Relaxed structures from a DFT study of Fe on Ga's site at the As core of the Lomer edge dislocation in GaAs (F-43m)

They can include metastable forms and reference structures, such as a clean host or a free molecule. Learned potentials proposed many of the starting structures, and made any amorphous part.

The defect in the dipole's cell (As280FeGa279, charge -1, net moment 4 μB), relaxed in r2SCAN:
560
Lattice="19.9079 -20.1493 -2.0116 19.9108 20.1493 1.9971 0 0 16.0337" pbc="T T T"
Ga 19.951 -17.999 -0.01
As 22.048 -16.562 -0.008
As 18.083 -16.499 -0.004
Ga 24.435 -12.282 -0.009
Ga 20.443 -12.247 -0.007
Ga 16.545 -12.146 -0.007
Ga 12.631 -11.982 -0.007
As 26.514 -10.883 -0.01
As 18.532 -10.755 -0.006
As 22.457 -10.809 -0.008
As 10.616 -10.675 -0.004
As 14.639 -10.68 -0.006
Ga 8.631 -6.675 -0.003
Ga 12.598 -6.675 -0.005
Ga 16.499 -6.565 -0.006
Ga 20.372 -6.475 -0.008
Ga 24.386 -6.464 -0.01
Ga 28.481 -6.369 -0.011
Ga 32.58 -6.368 -0.012
As 10.614 -5.362 -0.004
As 6.725 -5.224 -0.003
As 14.504 -5.225 -0.005
As 18.357 -5.038 -0.007
As 22.322 -5.027 -0.008
As 26.363 -4.971 -0.01
As 34.683 -4.962 -0.012
As 30.529 -4.846 -0.012
Ga 9.399 -1.238 -0.004
Ga 11.833 -1.239 -0.004
Ga 5.553 -0.822 -0.001
Ga 15.678 -0.822 -0.006
Ga 1.542 -0.739 -0.001
Ga 19.692 -0.742 -0.007
Ga 23.728 -0.696 -0.009
Ga 37.306 -0.661 -0.014
Ga 27.837 -0.601 -0.011
Fe 33.305 -0.644 -0.011
Ga 32.26 2.648 1.934
As 19.546 -19.403 1.993
Ga 18.296 -15.092 1.998
Ga 22.259 -15.14 1.996
As 20.332 -13.668 1.998
As 24.348 -13.736 1.995
As 16.473 -13.523 1.997
Ga 18.532 -9.361 1.998
Ga 22.459 -9.364 1.996
Ga 26.505 -9.391 1.994
Ga 10.615 -9.333 2
Ga 14.627 -9.335 1.998
As 8.606 -8.017 2.001
As 12.624 -8.017 1.999
As 16.579 -7.934 1.999
As 20.472 -7.9 1.997
As 24.468 -7.927 1.995
As 28.514 -7.874 1.992
Ga 10.614 -4.03 2
Ga 6.842 -3.862 2.001
Ga 14.387 -3.863 2
Ga 18.163 -3.625 1.997
Ga 22.136 -3.595 1.996
Ga 26.237 -3.511 1.993
Ga 34.786 -3.499 1.999
Ga 30.567 -3.356 2.006
As 8.79 -2.512 2
As 12.44 -2.514 2.001
As 5.117 -2.215 2.002
As 16.111 -2.214 1.998
As 20.051 -2.148 1.997
As 24.063 -2.118 1.995
As 36.974 -2.112 1.981
As 28.237 -2.022 1.989
As 32.792 -2.011 1.971
Ga 8.183 1.91 2.002
Ga 13.049 1.91 1.999
Ga 4.054 2.1 2.004
Ga 17.18 2.098 1.997
Ga 21.193 2.146 1.996
Ga 25.132 2.205 1.992
Ga 35.943 2.211 1.959
Ga 28.794 2.677 1.978
As 10.617 3.107 2.001
As 6.242 3.468 2.002
As 14.992 3.467 1.999
As 19.097 3.584 1.998
As 23.069 3.637 1.996
As 26.772 3.933 1.995
As 34.278 3.921 1.988
As 30.537 4.265 1.988
Ga 8.603 7.72 2.001
Ga 12.634 7.72 2
Ga 16.709 7.867 1.999
Ga 20.701 7.901 1.997
Ga 24.596 8.007 1.995
Ga 28.512 8.167 1.993
As 10.618 9.244 2.001
As 14.63 9.266 1.999
As 18.687 9.337 1.998
As 22.609 9.397 1.996
As 26.504 9.469 1.995
Ga 24.641 13.587 1.995
Ga 16.749 13.692 1.999
Ga 20.765 13.678 1.997
As 18.815 15.125 1.998
As 22.782 15.112 1.996
Ga 19.942 -18.005 3.998
As 22.04 -16.565 3.999
As 18.067 -16.512 3.999
Ga 24.433 -12.283 3.999
Ga 20.442 -12.248 4.002
Ga 16.544 -12.146 4
Ga 12.631 -11.982 4.002
As 26.513 -10.883 3.998
As 18.531 -10.755 4.002
As 22.456 -10.81 4
As 10.616 -10.675 4.004
As 14.638 -10.679 4.003
Ga 8.632 -6.675 4.006
Ga 12.598 -6.675 4.003
Ga 16.499 -6.565 4.003
Ga 20.37 -6.476 4.001
Ga 24.384 -6.465 3.999
Ga 28.473 -6.38 4
Ga 32.58 -6.378 3.999
As 10.614 -5.362 4.005
As 6.726 -5.224 4.006
As 14.504 -5.225 4.004
As 18.356 -5.038 4.001
As 22.321 -5.028 4
As 26.362 -4.973 3.996
As 34.69 -4.977 3.996
As 30.521 -4.864 3.999
Ga 9.397 -1.238 4.004
Ga 11.832 -1.238 4.005
Ga 5.547 -0.822 4.006
Ga 15.679 -0.822 4.002
Ga 1.53 -0.741 4.005
Ga 19.695 -0.742 4.001
Ga 23.735 -0.698 3.998
Ga 37.302 -0.696 3.984
Ga 27.833 -0.622 3.991
Ga 33.204 -0.647 3.982
As 7.747 0.529 4.006
As 13.481 0.529 4.003
As 3.673 0.695 4.007
As 17.555 0.694 4.001
As 21.588 0.745 4
As 25.628 0.817 3.998
As 35.414 0.824 3.976
As 29.288 1.347 3.991
As 31.775 1.347 3.981
Ga 10.617 4.633 4.005
Ga 6.403 4.911 4.006
Ga 14.831 4.91 4.003
Ga 18.884 5.008 4.002
Ga 22.852 5.053 4
Ga 26.68 5.304 3.997
Ga 34.369 5.295 3.987
Ga 30.532 5.567 3.988
As 8.583 6.214 4.005
As 12.652 6.213 4.004
As 16.795 6.412 4.003
As 20.814 6.477 4.001
As 24.665 6.631 4
As 28.521 6.831 3.996
As 32.537 6.835 3.995
Ga 10.619 10.75 4.005
Ga 14.639 10.759 4.004
Ga 18.683 10.785 4.002
Ga 22.608 10.791 4
Ga 26.514 10.815 3.999
As 16.674 12.223 4.001
As 24.563 12.216 3.999
As 12.63 12.275 4.003
As 20.667 12.251 4.001
Ga 22.974 16.526 4.001
Ga 18.993 16.562 4
As 21.086 18.002 3.999
As 19.546 -19.404 6.005
Ga 18.288 -15.101 6.005
Ga 22.255 -15.142 6.004
As 20.326 -13.673 6.005
As 24.345 -13.738 6.003
As 16.474 -13.521 6.007
Ga 18.53 -9.362 6.006
Ga 22.458 -9.364 6.004
Ga 26.503 -9.395 6.003
Ga 10.615 -9.334 6.009
Ga 14.627 -9.335 6.007
As 8.606 -8.018 6.01
As 12.624 -8.017 6.008
As 16.578 -7.934 6.007
As 20.471 -7.9 6.005
As 24.467 -7.927 6.003
As 28.511 -7.88 6.002
Ga 10.614 -4.029 6.009
Ga 6.842 -3.862 6.01
Ga 14.387 -3.863 6.008
Ga 18.163 -3.625 6.005
Ga 22.136 -3.595 6.004
Ga 26.23 -3.518 6.001
Ga 34.821 -3.523 6
Ga 30.534 -3.368 6.001
As 8.79 -2.512 6.008
As 12.439 -2.513 6.009
As 5.117 -2.215 6.011
As 16.111 -2.214 6.006
As 20.051 -2.148 6.005
As 24.063 -2.118 6.003
As 36.982 -2.115 5.995
As 28.231 -2.023 6
As 32.822 -2.025 6.006
Ga 8.179 1.909 6.01
Ga 13.05 1.91 6.007
Ga 4.048 2.098 6.011
Ga 17.181 2.098 6.005
Ga 21.195 2.145 6.004
Ga 25.134 2.203 6.002
Ga 35.915 2.196 5.985
Ga 28.797 2.678 5.996
Ga 32.259 2.674 5.991
As 10.616 3.106 6.009
As 6.238 3.467 6.01
As 14.993 3.466 6.007
As 19.099 3.583 6.006
As 23.071 3.636 6.005
As 26.773 3.932 6.002
As 34.28 3.931 5.998
As 30.529 4.276 5.999
Ga 8.602 7.719 6.01
Ga 12.634 7.719 6.008
Ga 16.709 7.866 6.007
Ga 20.701 7.9 6.005
Ga 24.596 8.007 6.004
Ga 28.513 8.165 6
As 10.617 9.242 6.008
As 14.63 9.264 6.007
As 18.687 9.337 6.006
As 22.609 9.396 6.004
As 26.505 9.468 6.002
Ga 24.642 13.586 6.004
Ga 16.758 13.682 6.008
Ga 20.767 13.677 6.005
As 18.818 15.125 6.004
As 22.783 15.111 6.005
Ga 19.942 -18.005 8.012
As 22.04 -16.565 8.009
As 18.067 -16.512 8.011
Ga 24.432 -12.284 8.007
Ga 20.442 -12.249 8.008
Ga 16.543 -12.146 8.013
Ga 12.631 -11.983 8.013
As 26.511 -10.886 8.006
As 18.531 -10.756 8.01
As 22.455 -10.811 8.007
As 10.616 -10.675 8.013
As 14.638 -10.68 8.011
Ga 8.631 -6.675 8.014
Ga 12.598 -6.675 8.012
Ga 16.499 -6.565 8.011
Ga 20.37 -6.476 8.009
Ga 24.383 -6.467 8.007
Ga 28.471 -6.381 8.006
Ga 32.581 -6.382 8.005
As 10.614 -5.363 8.013
As 6.726 -5.224 8.014
As 14.504 -5.224 8.012
As 18.356 -5.038 8.01
As 22.321 -5.027 8.008
As 26.361 -4.974 8.007
As 34.691 -4.979 8.005
As 30.525 -4.861 8.005
Ga 9.397 -1.237 8.013
Ga 11.832 -1.238 8.013
Ga 5.547 -0.822 8.015
Ga 15.679 -0.822 8.011
Ga 1.531 -0.742 8.016
Ga 19.695 -0.743 8.01
Ga 23.734 -0.699 8.008
Ga 37.311 -0.701 8.003
Ga 27.829 -0.623 8.007
Ga 33.226 -0.624 8.004
As 7.746 0.529 8.015
As 13.482 0.529 8.011
As 3.672 0.694 8.016
As 17.556 0.694 8.01
As 21.589 0.745 8.009
As 25.627 0.817 8.009
As 35.422 0.82 8.003
As 29.285 1.346 8.006
As 31.771 1.346 8.005
Ga 10.617 4.632 8.013
Ga 6.401 4.91 8.014
Ga 14.831 4.909 8.011
Ga 18.885 5.007 8.01
Ga 22.853 5.052 8.009
Ga 26.682 5.303 8.007
Ga 34.372 5.299 8.004
Ga 30.529 5.573 8.005
As 8.581 6.212 8.013
As 12.652 6.212 8.012
As 16.795 6.411 8.011
As 20.814 6.476 8.009
As 24.667 6.63 8.008
As 28.519 6.835 8.006
As 32.537 6.835 8.005
Ga 10.618 10.746 8.014
Ga 14.641 10.754 8.012
Ga 18.686 10.782 8.011
Ga 22.609 10.791 8.008
Ga 26.516 10.813 8.008
As 16.677 12.218 8.011
As 24.564 12.215 8.008
As 12.63 12.269 8.013
As 20.668 12.251 8.009
Ga 22.975 16.525 8.009
Ga 19.001 16.556 8.009
As 21.087 18.002 8.008
As 19.546 -19.403 10.017
Ga 18.295 -15.093 10.012
Ga 22.258 -15.14 10.012
As 20.332 -13.668 10.011
As 24.348 -13.736 10.011
As 16.473 -13.523 10.016
Ga 18.531 -9.362 10.014
Ga 22.458 -9.365 10.011
Ga 26.502 -9.395 10.01
Ga 10.615 -9.333 10.018
Ga 14.627 -9.335 10.016
As 8.606 -8.017 10.018
As 12.624 -8.017 10.016
As 16.579 -7.934 10.015
As 20.472 -7.9 10.013
As 24.467 -7.928 10.011
As 28.511 -7.88 10.009
Ga 10.614 -4.03 10.017
Ga 6.842 -3.862 10.018
Ga 14.387 -3.863 10.016
Ga 18.163 -3.625 10.014
Ga 22.136 -3.595 10.013
Ga 26.23 -3.518 10.012
Ga 34.822 -3.523 10.01
Ga 30.534 -3.369 10.01
As 8.79 -2.512 10.017
As 12.439 -2.513 10.017
As 5.117 -2.215 10.02
As 16.111 -2.214 10.015
As 20.051 -2.148 10.014
As 24.063 -2.118 10.013
As 36.982 -2.115 10.011
As 28.231 -2.023 10.013
As 32.822 -2.026 10.001
Ga 8.179 1.909 10.019
Ga 13.05 1.91 10.016
Ga 4.048 2.098 10.021
Ga 17.181 2.098 10.014
Ga 21.195 2.145 10.014
Ga 25.134 2.203 10.015
Ga 35.915 2.196 10.02
Ga 28.796 2.678 10.016
Ga 32.259 2.675 10.02
As 10.616 3.106 10.017
As 6.238 3.467 10.019
As 14.993 3.466 10.016
As 19.099 3.584 10.014
As 23.071 3.637 10.014
As 26.773 3.932 10.012
As 34.28 3.931 10.011
As 30.528 4.277 10.011
Ga 8.601 7.717 10.018
Ga 12.634 7.717 10.016
Ga 16.71 7.864 10.015
Ga 20.702 7.899 10.014
Ga 24.596 8.007 10.012
Ga 28.514 8.165 10.013
As 10.617 9.24 10.017
As 14.631 9.262 10.016
As 18.689 9.335 10.015
As 22.61 9.396 10.012
As 26.506 9.468 10.012
Ga 24.642 13.586 10.012
Ga 16.761 13.68 10.016
Ga 20.768 13.676 10.014
As 18.818 15.124 10.014
As 22.783 15.112 10.013
Ga 19.951 -18 12.02
As 22.048 -16.562 12.016
As 18.083 -16.499 12.014
Ga 24.434 -12.282 12.016
Ga 20.443 -12.247 12.017
Ga 16.545 -12.146 12.02
Ga 12.631 -11.983 12.022
As 26.513 -10.883 12.016
As 18.532 -10.755 12.018
As 22.456 -10.81 12.016
As 10.616 -10.675 12.021
As 14.639 -10.68 12.019
Ga 8.632 -6.675 12.022
Ga 12.598 -6.675 12.02
Ga 16.499 -6.565 12.019
Ga 20.371 -6.476 12.017
Ga 24.384 -6.465 12.016
Ga 28.472 -6.38 12.012
Ga 32.58 -6.378 12.011
As 10.614 -5.362 12.021
As 6.726 -5.224 12.022
As 14.504 -5.225 12.02
As 18.356 -5.038 12.018
As 22.321 -5.028 12.017
As 26.361 -4.974 12.017
As 34.69 -4.978 12.014
As 30.521 -4.865 12.011
Ga 9.397 -1.237 12.021
Ga 11.832 -1.238 12.022
Ga 5.547 -0.822 12.024
Ga 15.679 -0.822 12.019
Ga 1.53 -0.741 12.027
Ga 19.695 -0.742 12.018
Ga 23.735 -0.698 12.019
Ga 37.303 -0.696 12.022
Ga 27.832 -0.622 12.023
Ga 33.204 -0.647 12.024
As 7.747 0.529 12.023
As 13.481 0.529 12.02
As 3.673 0.695 12.025
As 17.555 0.694 12.018
As 21.588 0.745 12.018
As 25.627 0.817 12.019
As 35.414 0.823 12.028
As 29.288 1.348 12.021
As 31.774 1.347 12.028
Ga 10.617 4.633 12.021
Ga 6.403 4.91 12.023
Ga 14.831 4.909 12.02
Ga 18.885 5.008 12.019
Ga 22.852 5.052 12.018
Ga 26.681 5.304 12.017
Ga 34.369 5.295 12.022
Ga 30.532 5.566 12.023
As 8.582 6.213 12.022
As 12.652 6.212 12.021
As 16.795 6.411 12.02
As 20.814 6.476 12.019
As 24.666 6.631 12.016
As 28.522 6.831 12.018
As 32.537 6.835 12.014
Ga 10.618 10.745 12.021
Ga 14.641 10.754 12.02
Ga 18.686 10.782 12.019
Ga 22.609 10.79 12.017
Ga 26.514 10.815 12.016
As 16.677 12.218 12.02
As 24.563 12.216 12.016
As 12.63 12.269 12.021
As 20.668 12.251 12.018
Ga 22.975 16.525 12.018
Ga 19.001 16.556 12.02
As 21.087 18.002 12.019
As 19.565 -19.401 14.022
Ga 18.297 -15.091 14.022
Ga 22.26 -15.139 14.021
As 20.334 -13.667 14.021
As 24.349 -13.735 14.02
As 16.475 -13.521 14.023
Ga 18.532 -9.362 14.023
Ga 22.459 -9.364 14.021
Ga 26.505 -9.391 14.02
Ga 10.615 -9.333 14.025
Ga 14.627 -9.335 14.024
As 8.606 -8.017 14.026
As 12.624 -8.017 14.024
As 16.579 -7.934 14.024
As 20.472 -7.9 14.022
As 24.468 -7.927 14.02
As 28.514 -7.874 14.02
Ga 10.614 -4.03 14.025
Ga 6.842 -3.862 14.026
Ga 14.387 -3.863 14.024
Ga 18.163 -3.625 14.022
Ga 22.136 -3.595 14.021
Ga 26.237 -3.511 14.02
Ga 34.784 -3.498 14.011
Ga 30.57 -3.355 14.004
As 8.79 -2.512 14.025
As 12.44 -2.514 14.026
As 5.117 -2.215 14.028
As 16.111 -2.214 14.023
As 20.051 -2.148 14.022
As 24.063 -2.118 14.022
As 36.974 -2.112 14.025
As 28.237 -2.022 14.024
As 32.792 -2.009 14.038
Ga 8.182 1.91 14.027
Ga 13.049 1.91 14.024
Ga 4.054 2.099 14.029
Ga 17.18 2.098 14.022
Ga 21.193 2.146 14.022
Ga 25.132 2.205 14.025
Ga 35.943 2.21 14.045
Ga 28.794 2.678 14.034
As 10.617 3.106 14.026
As 6.242 3.468 14.027
As 14.992 3.466 14.024
As 19.097 3.584 14.023
As 23.069 3.637 14.022
As 26.772 3.933 14.019
As 34.278 3.92 14.02
As 30.538 4.265 14.023
Ga 8.602 7.719 14.026
Ga 12.634 7.719 14.025
Ga 16.709 7.866 14.024
Ga 20.701 7.9 14.023
Ga 24.596 8.007 14.021
Ga 28.512 8.167 14.02
As 10.618 9.242 14.026
As 14.63 9.265 14.025
As 18.687 9.337 14.024
As 22.609 9.396 14.021
As 26.504 9.469 14.02
Ga 24.641 13.586 14.02
Ga 16.759 13.682 14.023
Ga 20.767 13.677 14.023
As 18.818 15.124 14.025
As 22.783 15.111 14.022
Ga 32.26 2.647 14.076
As 7.751 0.529 16.031
As 13.481 0.529 16.028
As 3.681 0.696 16.033
As 17.553 0.695 16.027
As 21.583 0.745 16.026
As 25.619 0.813 16.025
As 35.422 0.839 16.019
As 31.806 1.226 16.023
As 29.304 1.346 16.023
Ga 10.618 4.633 16.03
Ga 6.404 4.911 16.032
Ga 14.831 4.91 16.028
Ga 18.884 5.008 16.027
Ga 22.851 5.053 16.026
Ga 26.68 5.304 16.024
Ga 34.373 5.295 16.021
Ga 30.528 5.569 16.022
As 8.584 6.214 16.031
As 12.652 6.213 16.03
As 16.794 6.412 16.028
As 20.813 6.477 16.027
As 24.665 6.631 16.024
As 28.519 6.834 16.023
As 32.537 6.833 16.021
Ga 10.619 10.75 16.03
Ga 14.639 10.759 16.029
Ga 18.683 10.785 16.028
Ga 22.608 10.791 16.025
Ga 26.514 10.815 16.024
As 16.674 12.223 16.03
As 24.563 12.216 16.025
As 12.63 12.275 16.03
As 20.667 12.251 16.027
Ga 22.974 16.526 16.026
Ga 18.992 16.562 16.029
As 21.086 18.002 16.028
